Simulation summary

Zn2Au5CuY8 (No. 139) was studied in HSE06 hybrid DFT, where its theoretical band gap Eg equals 0.00 eV.
the (100) Ni2La3N3P2 surface (No. 139) (3.8 Å thin film) was studied in vdW-DF3-opt2, where its E_vac − EF equals 2.89 eV.
The Pt_Si defect in β-NaFeO2-type MgSiN2 (1/8 substitution) was studied in HSE06 hybrid DFT, where its theoretical maximum bandgap in the neighbourhood of the Fermi energy equals 1.853 eV, its theoretical occupied-unoccupied gap equals 1.562 eV, its total spin magnetic moment of the cell equals 2 Bohr magnetons and its max. atomic spin moment ms equals 0.659 Bohr magnetons. When undoped MgSiN2 (Pna21) is measured, the band gap is 5.6 eV (X-ray emission and absorption).
The neutral v_V defect (next to 6 Ga and 6 V) in Ga3V5 (No. 119) (32-atom supercell, V-rich conditions) was studied in r2SCAN meta-GGA, where its E_f equals 1.82 eV.
Within r2SCAN+D3(BJ)-ATM, Hf substituting for Au in Au3Cu (Pm-3m) (8.33% Hf) is found to have a near-Fermi-level density of states (DOS, window half-width ≈ 0.4 eV) of 0.373 states/eV per atom.
The Ta_Nb defect (site 2 of 2) in Mo3Nb2HfN6 (No. 149) (1/6 substitution) was studied in DFT (PBEsol), where its energy of substitution equals 0.12 eV.
Within HISS, the (100) FeTi4 surface (No. 87) (3.5 Å thin film) is found to have a theoretical band gap Eg of 0.00 eV.
Within HSE06 hybrid DFT, a neutral Sn interstitial in Ag4GaSn (C2/m) (24-atom cell) is found to have a near-Fermi-level density of states (DOS, window half-width ≈ 0.4 eV) of 0.240 states/eV per atom.
Within HSE06 hybrid DFT, IrScBaO6 (No. 149) is found to have a net magnetization of 0.22 μ_B/atom.
Within r2SCAN+SOC, the Sb_Nb defect (site 2 of 2) in Nb3Ca2O8 (No. 12) (1/6 substitution) (remark: doubtful: it includes the strain energy of another functional's geometry) is found to have an energy of substitution of 4.34 eV.
Within r2SCAN meta-GGA, NiPd2VGe2 (No. 11) is found to have an atomic volume of 14.1 Å^3/atom.
The (10-10) surface of BaPd2Au (R-3m) (4.0 Å film) was studied in r2SCAN+SOC, where its theoretical band gap Eg equals 0.00 eV.
the (100) In3Au surface (No. 59) (10.4 Å thin film) was studied in PET-OMat-S (machine-learned potential), where its surface formation energy equals 0.46 J/m².
Within DFT (PBEsol), Al7GaP4As4 (No. 1) is found to have a theoretical maximum bandgap in the neighbourhood of the Fermi energy of 1.245 eV and a theoretical occupied-unoccupied gap of 1.245 eV.
Within r2SCAN meta-GGA, B substituting for Si (3-fold site) in GeSi2C3 (Cm) (1 in 12) is found to have an energy of substitution of 1.16 eV.
Within DFT-LDA, the (11-20) SrAs surface (No. 187) (14.4 Å thin film) (remark: doubtful: it includes the strain energy of another functional's geometry) is found to have a surface formation energy of 0.81 J/m².